Computed values

transition-state theory on rev-vdW-DF2//r2SCAN+rVV10 run on a-SiO2 slab with 4.1 surface OH per nm², reaction O-[C4H12NSi]* + MoOF4 → O-MoOF3* + [C4H12NSi]F at a full inhibitor layer of bis(dimethylamino)dimethylsilane (bound by SiMe2(NMe2)2 + H* → SiC4H12N* + C2H7N; 2.1 per nm²), surface cell area 1.45 nm², p = 10 Pa (remark: not checked against measurements; one patch of a glass that a learned potential made; the slab has a lower form; with estimated vibrations) finished: lg(k/s⁻¹) for the reaction starting from the adsorbed state, 400 °C = -2.6